Computed values

formula & symmetry & system & theory & remark & calculated surface bandgap E$_{g}$ [eV] \\
\hline
Na14Mn2O9 & P-3 & (0001) surface, ending in 3 Na over 3 O & r2SCAN+U & - & 0.97 \\
hexagonal Nd$_{3}$FeGaSe$_{7}$ & #173 & (11$\bar{2}$0)-oriented surface, terminated by Nd over Nd and Se & r²SCAN & 4f levels left out & 0.75 \\
monoclinic Ba$_{6}$Si$_{2}$O & #14 & (10$\bar{1}$)-oriented surface, terminated by Ba over Ba and Ba & r²SCAN & - & 0.15 \\
orthorhombic Sr$_{2}$MgBiSb & #36 & (100)-oriented surface, terminated by Sr$_{2}$MgBiSb over Sr$_{2}$MgBiSb & r2SCAN+rVV10 & - & 0.87 \\
ZnTiN2 & Pna21 & (010) surface, ending in ZnTiN2 over ZnTiN2, pattern: 2 of 2 that end so & r²SCAN & - & 2.15 \\
orthorhombic RhPS & #29 & (010)-oriented surface, terminated by S over Rh & r²SCAN & - & 1.04 \\
triclinic SrSe$_{2}$O$_{5}$ & #2 & (010)-oriented surface, terminated by O over O and O & r²SCAN & - & 3.50 \\
C12H12CdO6 & C2221 & (011) surface, ending in H over HO & r2SCAN+rVV10 & - & 2.60 \\
Y2OS2 & P21/c & (10-2) surface, ending in S over Y & r²SCAN & - & 2.95 \\
K2HfF6 & Fm-3m & (110) surface, ending in 2 F over K2HfF2 & r²SCAN & - & 7.87 \\
hexagonal SrAs$_{2}$O$_{6}$ & #193 & (10$\bar{1}$0)-oriented surface, terminated by half a plane of SrO$_{2}$ over As & r²SCAN & - & 3.70 \\
inverse perovskite Ca$_{3}$PbO & - & (111)-oriented surface, terminated by half a plane of O over Ca$_{3}$Pb & r²SCAN & - & 0.19 \\
alpha-PbO2-type GeO$_{2}$ & #60 & (021)-oriented surface, terminated by O over O and Ge & r²SCAN & - & 2.49 \\
rhombohedral AuRuF$_{6}$ & #148 & (11$\bar{2}$0)-oriented surface, terminated by F over F, F and AuRu & r²SCAN & - & 0.34 \\
SrSmCuS3 & Pnma & (101) surface, ending in Cu over half a plane of S and S & r²SCAN & 4f levels left out & 0.55 \\
tetragonal KSn$_{2}$Br$_{5}$ & #140 & (001)-oriented surface, terminated by half a plane of Sn$_{2}$Br over 2 Br & r2SCAN+rVV10 & - & 2.50 \\
C40 WSi$_{2}$ & - & (0001)-oriented surface, terminated by WSi$_{2}$ over WSi$_{2}$ & r²SCAN & - & 0.00 \\
BaAg2MgV2O8 & P-3 & (0001) surface, ending in half a plane of Ba over O & r²SCAN & - & 3.03 \\
ZnSeO3 & Pbca & (001) surface, ending in O over Zn & r²SCAN & - & 4.29 \\
tokyoite (Ba$_{2}$MnV$_{2}$O$_{8}$(OH)) & - & (10$\bar{1}$)-oriented surface, terminated by 2 O (out of BaO$_{2}$) over Ba (out of BaO$_{2}$) and 2 V & r2SCAN+U & - & 1.00 \\
paraelectric BaAl$_{2}$O$_{4}$ & - & (10$\bar{1}$1)-oriented surface, terminated by half a plane of O over O and Al & r²SCAN & - & 1.66 \\
olivine-type Ca$_{2}$SiSe$_{4}$ & - & (110)-oriented surface, terminated by Se over Se & r2SCAN+rVV10 & - & 0.97 \\
orthorhombic Sb$_{2}$Te$_{2}$S & #62 & (011)-oriented surface, terminated by Te over Sb & r2SCAN+rVV10 & - & 0.28 \\
La2AgP2O & C2/m & (010) surface, ending in La2AgP2O over La2AgP2O & r²SCAN & - & 0.35 \\